First-principles data

Ti-for-Al substitution at the CSL interface of Al₃Sc(111) and WC-type TaN(0001) (N-terminated), interfacial solute density of one atom per 0.87 nm², 1:4 surface cells in coincidence at 0°, TaN side strained by -1.6% and -1.6% / r²SCAN (remark: not checked against measurements; an idealized interface, with no sites tried inside the TaN; a lower, rearranged form isn't counted) / segregation energy from a substitutional site in bulk Al3Sc (negative if bound) (most stable site) -1.18 eV
Ti substituting for Al at the Σ11 (113)[1-10] symmetric tilt grain boundary in L12 Al3Sc, substituting for Al 3.8 Å from the boundary plane, one solute atom per 1.11 nm² / r²SCAN (remark: not checked against measurements) / segregation energy from a substitutional site in bulk Al3Sc (negative if bound) -0.11 eV
substitutional Mn on Al sites at the Al₃Sc(111)/TiN(111) interface (Ti-terminated TiN), interfacial solute density of one atom per 0.87 nm², 1:4 surface cells in coincidence at 0°, TiN side strained by -3.4% and -3.4% / PBEsol (remark: not checked against measurements; an idealized interface, with no sites tried inside the TiN) / segregation energy from a substitutional site in bulk Al3Sc (negative if bound) (most stable site) 0.20 eV
Cu substituting for Al at the coincidence interface of Al3Sc(111) with Ti(0001), substituting for Al 1.2 Å from the interface plane, one solute atom per 0.87 nm², matched at 1:4 surface cells, rotated by 0°, Ti strained by -1.6% and -1.6% / r²SCAN (remark: not checked against measurements; an idealized interface, with no sites tried inside the Ti) / segregation energy from a substitutional site in bulk Al3Sc (negative if bound) 0.49 eV